Computed values

According to GAM, the (1 0 0) surface of iron(II) sulfate (FeSO₄) (Pmn2₁) (d_slab = 11.9 Å) (remark: not the ground state) has a net magnetization of 0.67 μ_B/atom.
According to r2SCAN, xenotime holmium phosphate has a net magnetization of 0.67 μ_B/atom.
At the r2SCAN level, the Ir₃CoSi₂ (1 1 0) surface (Pmc2₁) (d_slab = 6.9 Å) shows a net magnetization of 0.30 μ_B/atom.
At the OFR2 level, FeCo₃Sn₄ (Im3̄m) shows a net magnetization of 0.41 μ_B/atom.
At the HSEsol level, a film with its surfaces parallel to the (112̄0) planes of Pt₇Ni₂ (roughly 7 Å in thickness, a {211} face of the cubic parent, outermost platinum substituted with iridium) shows a net magnetization of 0.50 μ_B/atom.
According to PBEsol+U, cubic perovskite KUO₃ has a net magnetization of 0.20 μ_B/atom.
At the vdW-DF2 level, the FePt₄Pd (1 1 0) surface (P4/mmm) (d_slab = 5.8 Å) shows a net magnetization of 0.64 μ_B/atom.
At the BEEF-vdW level, cobalt(II) oxide (CoO) (P6₃mc) (remark: not the ground state) shows a net magnetization of 0.63 μ_B/atom.
At the PBEsol level, the CoPt (0 0 1) surface (P4/nmm) (d_slab = 14.4 Å) shows a net magnetization of 1.06 μ_B/atom.
At the HISS level, the MnIr₄ (1 1 0) surface (I4/m) (d_slab = 4.2 Å) (remark: not the ground state) shows a net magnetization of 1.54 μ_B/atom.
At the HSE06 level, the Ni₃Fe (1 0 0) surface (P4/nmm) (d_slab = 3.7 Å) shows a net magnetization of 1.46 μ_B/atom.
At the LDA level, a film with its surfaces parallel to the (010) planes of Mn₅Fe (approximately 11 Å thick) (remark: doubtful) shows a net magnetization of 0.33 μ_B/atom.